When Hf₂Ti₂Pd (space group #139) (compare: mixture) is calculated with PBEsol against the same mixture relaxed again, the energy above the competing phase assemblage at the GGA-PBEsol level is 38 meV atom⁻¹. We ran r2SCAN+rVV10 on the (110) surface of TeSe2 (space group C2) and found that its E_surf is 0.26 J m-2.